First-principles data

| Crystal | Symmetry | Case | Method | Remark | Result |
|---|---|---|---|---|---|
| a-InZnO (In:Zn = 5:1) | - | In atom (with a share of the trapped electrons; neighbours O at 2.11, 2.16, 2.34 and 2.53 Å; nearest metal In at 3.01 Å; 1.76 Å from the defect) at an O vacancy (charge 0; the missing O was bonded to 3 In; nearest metals In at 1.8 Å, In at 1.9 Å, In at 2.4 Å, Zn at 3.0 Å and In at 3.8 Å) | r²SCAN | such values missed their lab check, which had only other elements; a learned potential made the glass; the sign means little, as η is near 1 | C_Q (e²qQ/h) of ¹¹⁵In -295 MHz; asymmetry parameter of the nuclear quadrupole interaction 0.91 |
| bare rutile GeO2(110) | - | ordered monolayer of the phosphonic acid C12H27O3P (R-PO(OH)2 → RPO3H* + H*, R = dodecyl, H* on a surface anion), 4.2 molecules per nm², 3 per cell | optB88-vdW on rev-vdW-DF2 geometries | not checked against measurements; sensitive to the slab's thickness; not every molecule is bonded to the surface; a proton has passed between the heads, so the equation gives their average form | per-molecule reaction energy ΔEr (from the uncoated surface and gaseous reactant, ΔEr < 0 favorable) -3.79 eV |
| (110) face of silicon whose topmost atoms each carry a single hydrogen atom | - | surface Si atom (bonded to H and 2 Si, and to O of the adsorbate; 1.3 Å above the adsorbate-free surface's top heavy atom) beside reacted H2O2 (split into 2 × OH (on Si)), adsorbate coverage of 0.80 per nm² | HSE06 ΔSCF on r2SCAN+rVV10 geometries | other products may be lower | Si 2p3/2 core-level binding energy (CLBE, from the surface's pre-adsorption vacuum level, aligned to one measured peak) 105.33 eV; XPS chemical shift of Si 2p3/2 from the substrate component 1.37 eV |
| ZrCp(NMe2)3 adsorbed on a free monolayer of MoS2, with one top S in 16 missing | - | coverage 0.72 per nm², intact | r2SCAN+rVV10 | the gap nearly closes, so it's sensitive to the cell and method | shortest non-bonded adsorbate H to surface S distance 2.76 angstrom; largest change in Zr-C bond length on adsorption -0.051 angstrom; largest change in Zr-N bond length on adsorption 0.038 angstrom; largest change in C-H bond length on adsorption -0.012 angstrom |
| amorphous InGaZnO4 | - | O atom (bonded to 3 In and 1 Ga; to 2 In and 1 Ga without the defect; 3.14 Å from the defect) at an O vacancy holding two H (charge 0; as one H on metal and a hydroxyl; the missing O was bonded to 3 In; nearest metals In at 2.0 Å, In at 2.2 Å, In at 2.3 Å, Zn at 3.0 Å and In at 3.2 Å) | HSE06 on r2SCAN geometries | such values missed their lab check; a learned potential made the glass; includes a lasting rearrangement of the glass; the sign means little, as η is near 1 | ¹⁷O C_Q 2.08 MHz |
| amorphous In-Ga-Zn-O (In:Ga:Zn = 1:2:1) | - | O atom (neighbours Zn at 1.94 Å (which has 4 O), Ga at 1.98 Å (5 O), Zn at 2.08 Å (4 O), Ga at 2.15 Å (5 O); 2.52 Å from the defect) at an O vacancy (charge +2; the missing O was bonded to 1 In and 2 Zn; nearest metals Zn at 2.0 Å, In at 2.0 Å, Zn at 2.1 Å, Ga at 3.5 Å and In at 3.7 Å) | r²SCAN | such values missed their lab check; a learned potential made the glass; includes a lasting rearrangement of the glass | ¹⁷O C_Q 5.03 MHz; asymmetry parameter of the nuclear quadrupole interaction 0.21 |
| 4H-SiC | - | complex formed by a F-on-C substitution and a P-on-C substitution (FC–PC), 4H polytype, charge +1, spin 1/2, on the quasi-cubic site of C and the quasi-cubic site of C, about C1 symmetry, nucleus: Si with 2 C at 1.86 to 1.89 Å, 1 P at 2.24 Å and 1 Si at 2.48 Å, 3.19 Å from the atom with the most spin | PBEsol on HSE06 geometries | rough, as it's sensitive to the k-mesh; the isotropic part lacks core polarization | isotropic HFCC of ²⁹Si -13.7 MHz; A_dip(²⁹Si) (A∥ = A_iso + 2A_dip) -5.99 MHz |
| ordered Mg0.5Zn0.5O | Pmc2_1 | Gd-on-Mg substitution (GdMg), alloy with an ordered atomic arrangement | r²SCAN | - | dNN(Gd–O) at q = +1 2.16 angstrom; gadolinium displacement from the lattice site in the +1 charge state 0.08 angstrom |
| hexagonal La2O3(0001) surface, bare to begin with, after 3.3 O per nm² were each replaced by 2 F | - | reaction O(surface) + 2 HF(g) → 2 F(surface) + H2O(g), 1.20 nm² slab cell | rev-vdW-DF2//r2SCAN+rVV10 | not checked against measurements; a rebuilt layer, which a real surface needn't reach | ΔEr averaged over coverage from 0 to this value -2.97 eV; mean energy of reaction for raising the coverage from 1.7 per nm² to this value -3.56 eV |
| [Ti(C4H3O5)(OH)3]2− in water | - | distorted octahedral, singlet, ligand bound by 1 alcohol O and 2 carboxyl O; ligand, in any protonation state: L-malate | ωB97M-V/SMD//B3LYP-D4 with no outer waters | - | Ti–O Wiberg bond order to the ligand's alcohol group 0.74; WBI_min(Ti–O_carboxyl) 0.32; maximum Ti–O(carboxyl) Wiberg bond index (WBI) 0.34; minimum titanium–hydroxide Wiberg bond index 0.81; maximum titanium–hydroxide bond order (Wiberg) 0.85 |
| clean (001)-oriented monoclinic HfO2 surface | - | intact adsorbed CHF3, adsorbate coverage of 0.95 per nm² | r2SCAN on r2SCAN+rVV10 geometries | the surface is metastable, as it has a lower form; a bond of the surface opens | change in vacuum level on adsorption (after minus before) -0.29 eV |
| polar orthorhombic (Pca21) HfO2 with Ti on 12.5% of the cation sites | - | (001) thin film, in-plane biaxial strain 0%, one Hf28Ti4O64 quasirandom supercell, homogeneous ferroelectric switching with the path passing through the tetragonal polymorph | LDA | not checked against measurements | ferroelectric switching barrier 65.5 meV per formula unit; energy difference between the reversed and initial states at fixed dopant positions 1.9 meV per formula unit; ½ΔP on switching, c-axis component 58.5 μC/cm2 |
| hydroxylated tetragonal SrTiO3(001) (SrO termination, reconstructed) with Sr-Sr bridging OH and lattice OH, after adsorbing 1.7 HF per nm² | - | reaction HF(g) → HF(surface, split or whole), 1.21 nm² slab cell | r2SCAN+rVV10 | not checked against measurements | ΔEr averaged over coverage from 0 to this value -1.84 eV; mean energy of reaction for raising the coverage from 0.8 per nm² to this value -1.89 eV |
| the aqueous cleavage of the Si-N bond of Si(NH2)2(OH)-N(SiH3)2 (a cluster model of silicon nitride) by water (helped by NH3) | - | 3 further explicit waters, etchant at 1 mol/L, an alternative to the lowest path found, associative path | r2SCAN-D4/SMD//B3LYP-D4 | this method missed its lab check; ωB97M-V's Si-N barriers are far below those from measured etch rates | activation free energy at 25 °C (largest rise from the reactants or any earlier minimum) 80.2 kJ/mol |
| saddle-point configuration for an inward H hop at the Cu(100) surface | - | Γ_H = 15.4 nm⁻² (9 atoms per cell), only the most weakly bound adatom displaced, between the most stable site 0–2.15 Å deep and the most stable site 2.15–4.3 Å deep | rev-vdW-DF2 | the saddle leads to a state with another adatom moved | signed vertical distance of H above the clean slab's top atoms -2.93 angstrom; H–Cu NN distance 1.61 angstrom; distance d_H–H to the nearest neighbouring H of the overlayer 4.25 angstrom; Bader charge on H -0.22 e |
| Ge | Fd-3m | ordered alloy with gallium at a site fraction x = 1/16 on the germanium sublattice, neutral Ge15Ga supercell, space group F-43m, (111)[11-2] shear, all other stress components relaxed | HSE06 on r2SCAN geometries | on a coarse k-mesh that may miss the band edges | HOMO–LUMO gap at the maximum r2SCAN stress (zero if the dopant introduces carriers) 0.00 eV |
| 1L Al2SSe2 (α-In2Se3 prototype, bottom→top S-Al-Se-Al-Se) | - | energy zero: polar form, fourfold metal down, structure: AbCaB, sixfold metals, middle anion centred, lattice relaxed for this structure | r²SCAN | not checked against measurements | energy relative to the polar phase 206.61 meV per 5-atom cell |
| ligand loss from adsorbed Mo(N(CH3)2)4 to adsorbed Mo(N(CH3)2)3 plus adsorbed N(CH3)2 on the (110) face of molybdenum precovered with 11.4 Si per nm² | - | slab cell with a surface area of 1.75 nm² | optB88-vdW//rev-vdW-DF2 | the same calculation in rev-vdW-DF2 missed its lab check on clean surfaces' barriers; includes a transfer of charge that depends on the cell, and is probably overstated; the surface itself rearranges; DFT didn't follow the whole path | Ea from the adsorbed reactant 0.35 eV |
| excess Rh atom in non-crystalline Ge2As3Se5 | - | charge state +1, EF at midgap, averaged over the lowest-energy site of each cell | r2SCAN+rVV10 on r2SCAN geometries | not checked against measurements; a learned potential made the glass; the guest binds to a flaw of the glass in some cells | dissolution energy relative to bulk Rh -0.16 eV; solution energy relative to a free Rh atom -5.95 eV |
| gaseous Ga(NH2)2 | - | name: diamidogallium | binary-encounter-Bethe (BEB) theory on G0W0 levels//ωB97X-D3(BJ) | this method missed its lab check | peak electron-impact TICS 9.05 Å² |
| ordered Hf0.5Zr0.5O2 | P2_1 | Mn-on-Hf substitution (MnHf), alloy with an ordered atomic arrangement | HSE06 | - | dNN(Mn–O) at q = +2 1.87 angstrom; manganese displacement from the lattice site in the +2 charge state 0.39 angstrom; dNN(Mn–O) at q = +1 1.87 angstrom; manganese displacement from the lattice site in the +1 charge state 0.40 angstrom; dNN(Mn–O) at q = 0 1.86 angstrom; manganese displacement from the lattice site in the 0 charge state 0.32 angstrom |
| substitutional Sc at the Ti site 4.7 Å below the Si-terminated C54-TiSi2(111) surface | - | axes chosen so that a < b < c | rev-vdW-DF2 | this method missed its lab check on pure metals; the clean surface is partly reconstructed | ΔE_sub (Sc from Sc(s), Ti to Ti(s)) 0.62 eV |
| solid In(C8H7F3NO2)3 (C8H7F3NO2 has SMILES Cc1nc(C=C([O-])C(F)(F)F)oc1C) | - | molecular crystal, space group Pbca, 8 formula units per primitive cell, hypothetical packing copied from the Al analogue | rev-vdW-DF2 | this method missed its lab check on differences between like compounds; this functional's sublimation energies depend on the pseudopotentials | E_sub (no ZPE or thermal corrections) 171.1 kJ/mol; approximate solid-to-gas enthalpy change at 298 K (static energy change − 2RT) 166.2 kJ/mol; negative of the intermolecular lattice energy 187.2 kJ/mol; intramolecular energy change on going from the crystal conformation to the relaxed gas-phase conformation -16.1 kJ/mol |
| AlH3(N(CH3)3) adsorbed on Al-terminated γ-TiAl(110) precovered with 8.8 CH3 per nm² | - | slab cell with a surface area of 1.37 nm² | RPBE//rev-vdW-DF2 | the same calculation in rev-vdW-DF2 missed its lab check on clean surfaces; the surface itself rearranges; the layer rearranges into a lower form than its reference; it may split as it lands; the search may have missed a lower arrangement of the layer; may include a further rebuilding of the surface; the layer is metastable | Ead (negative = bound) -0.06 eV; adsorption energy relative to that on the clean surface (positive = destabilized) 0.97 eV |